Calculated properties

Ca-Rh-Ga compound Ca₅Rh₁₂Ga₇ (R3̄m, #166)
functional: DFT-r2SCAN
400–700 nm absorption cross section per volume of a sphere in water in the small-particle limit: 23 μm²/μm³
700–1350 nm absorption cross section per volume of a sphere in water in the small-particle limit: 4.6 μm²/μm³